tetragonal Cu-Sn compound Cu<sub>2</sub>Sn [P4/nmm]
functional: r2SCAN, from the optical spectrum
plasma energy of the free electrons: 8.09 eV

tetragonal nickel zinc antimonide (Ni<sub>5</sub>Zn<sub>2</sub>Sb) [I4/mmm]
functional: r2SCAN, from the optical spectrum
plasma energy of the free electrons: 4.59 eV

tetragonal zirconium niobium germanide (Zr<sub>2</sub>NbGe<sub>2</sub>) [P4/mbm]
functional: r2SCAN, from the optical spectrum
plasma energy of the free electrons: 3.49 eV